Simulation summary

Compound	System	Functional	Hirshfeld charge of Mo in the first reactant [e]	r(Si-H) for the reacting bond of reactant 2 [Å]	Mayer bond order (MBO) of the reactive Si–H bond in the second reactant	net atomic charge of Si in the second reactant from Hirshfeld analysis [e]
the gas-phase reaction MoO2Br2 + SiH(NH2)3 → MoH(O)(OSi(NH2)3)Br2	second reactant: a molecular model of a hydride on nitride; surface modeled: silicon nitride	ωB97X-D3(BJ)	0.83	1.49	0.95	0.42